First-principles data

Crystal & Symmetry & System & Method & Em (Cu_i, lowest-barrier path, HSE06) [eV] \\
\hline
Ruddlesden–Popper Sr3Ti2O7 & I4/mmm & ion: Cu, by: interstitial, directions: 1 & HSE06 (on a learned potential's structures, which DFT didn't relax again where its forces were small, with any size correction from that potential's own relaxations, and in HSE06's lattice) & 0.203 \\
V2TeO6 & P42/mnm & - & HSE06 (on a learned potential's structures, which DFT didn't relax again where its forces were small, with any size correction from that potential's own relaxations, and in HSE06's lattice) & 1.396 \\